First-principles data

- amorphous In-Ga-Zn-O (In:Ga:Zn = 4:1:1), O atom (bonded to 2 In and 1 Ga at 1.83 to 2.21 Å), defect-free, quenched sample 1: r2SCAN with semicore states (remark: such values missed their lab check; a learned potential made the glass) ¹⁷O quadrupole coupling constant (C_Q) 4.93 MHz
- model Ru native oxide: disordered RuO<sub>2</sub> overlayer on Ru(0001), 3.8 OH per nm², reaction O-[C3H9Si]* + Ru(EtCp)2 → O-Ru(EtCp)* + [C3H9Si]EtCp (Ru(EtCp)2 = bis(ethylcyclopentadienyl)ruthenium) at a full inhibitor layer of (dimethylamino)trimethylsilane (bound by SiMe3(NMe2) + H* → SiC3H9* + C2H7N; 2.5 per nm²), less one molecule per cell,, 1.57 nm² cell, gas at 10 Pa: transition-state theory on r2SCAN+rVV10 (remark: not checked against measurements; a structure isn't fully relaxed; from a constrained structure, not a true saddle; one patch of a glass that a learned potential made; other bonds change too; with estimated vibrations) log10(ν / s⁻¹) of the reaction out of the adsorbed state at 250 °C 12.6, base-10 logarithm of the unimolecular rate constant from the adsorbed state in s⁻¹ at 250 °C -23.0